Crystal & Space group & Method & Softest optical mode frequency at q = 0 (negative if unstable) [cm⁻¹] \\
\hline
rhombohedral Ag$_2$Cu$_3$ & R-3m & EAM (force field) & 51.87 \\
monoclinic ScGeTe$_3$ & P2$_1$/m & rVV10 & 25.82 \\